First-principles data

With vdW-DF-cx, we obtain for rhombohedral Ni3PtCa2 in R-3m a volume of 16 Å³/atom.